We ran PBEsol on ordered Ge0.125Si0.875 (R3m) (-3% uniaxial deformation along [0001]) and found that its strain energy is 10.12 meV atom⁻¹ and its axial stress under uniaxial loading (tensile positive) is -5.270 GPa.
We ran MACE-MPA-0 (machine-learned potential) on Al4HfZrC5 (R3m) (-1.6% biaxial strain in the (0001) plane) and found that its strain energy is 9.460 meV atom⁻¹ and its direction-averaged in-plane stress σip (positive for tension) is -8.265 GPa.
When RuCuAl4 (P4/nmm) (-2% (001) biaxial strain) is calculated with PW91 (remark: doubtful), the strain energy is 5.951 meV atom⁻¹.
We ran GFN1-xTB (tight binding) on ordered Si0.5Ge0.3Sn0.2 (R3m) (+0.75% (0001) biaxial strain) and found that its strain energy is 0.961 meV atom⁻¹ and its direction-averaged in-plane stress σip (positive for tension) is 0.901 GPa.
We ran PBEsol on HfO2 (P42/nmc) (-1.2% biaxial strain in the (001) plane) and found that its strain energy is 6.454 meV atom⁻¹ and its direction-averaged in-plane stress σip (positive for tension) is -7.708 GPa.
We ran PET-OMat-S (machine-learned potential) on Ru4Co (R-3m) (+2.4% (0001) biaxial strain) and found that its strain energy is 26.20 meV atom⁻¹ and its direction-averaged in-plane stress σip (positive for tension) is 12.42 GPa.
When marcasite-type RuAs2 (Pnnm) (+2% biaxial strain in the (001) plane) is calculated with SevenNet-l3i5+D3(BJ) (machine-learned potential), the strain energy is 14.86 meV atom⁻¹ and the direction-averaged in-plane stress σip (positive for tension) is 6.937 GPa.
When ordered Mg0.5Hg0.5S (R3m) (+1.5% (0001) biaxial strain) is calculated with PBEsol, the strain energy is 3.269 meV atom⁻¹ and the direction-averaged in-plane stress σip (positive for tension) is 1.497 GPa.
When rutile-type ZrO2 (P42/mnm) (-1.2% biaxial strain in the (100) plane) is calculated with r2SCAN, the strain energy is 3.636 meV atom⁻¹ and the direction-averaged in-plane stress σip (positive for tension) is -3.609 GPa.
We ran Tersoff (force field) on a 2D sheet of Si3C5 (under an in-plane biaxial strain of -1.6%) and found that its strain energy is 11.92 meV atom⁻¹ and its average in-plane stress σ2D (+ tensile, − compressive) is -7.539 N/m.
When Ti2TaMoAl12 (P4/mmm) (+4.5% shear, axes [110] and [001]) is calculated with PET-MAD-S 1.6 (machine-learned potential), the strain energy is 9.892 meV atom⁻¹ and the τ_shear is 4.589 GPa.
We ran PET-MAD-S 1.6 (machine-learned potential) on Ge5Si (P3m1) (+2% (0001) biaxial strain) and found that its strain energy is 7.865 meV atom⁻¹ and its direction-averaged in-plane stress σip (positive for tension) is 2.745 GPa.
When ordered In0.5Ga0.5Sb (P3m1) (+3% shear, axes [11-20] and [1-100]) is calculated with HSE06 (remark: doubtful: it includes the strain energy of another functional's geometry), the strain energy is 2.115 meV atom⁻¹.
We ran PET-OMAD-S+D3(BJ) (machine-learned potential) on ordered WS1.25Se0.75 (P3m1) (-3% (0001) biaxial strain) and found that its strain energy is 31.02 meV atom⁻¹ and its direction-averaged in-plane stress σip (positive for tension) is -9.958 GPa.
We ran PET-OMAD-S (machine-learned potential) on Sc3Zn2CdGa3O12 (Cm) (-2% uniaxial deformation along [010]) and found that its strain energy is 2.404 meV atom⁻¹ and its axial stress under uniaxial loading (tensile positive) is -3.353 GPa.
When Ti2ZrMoC4 (C2/m) (+0.75% (001) biaxial strain) is calculated with PET-OMat-S (machine-learned potential), the strain energy is 2.021 meV atom⁻¹ and the direction-averaged in-plane stress σip (positive for tension) is 3.954 GPa.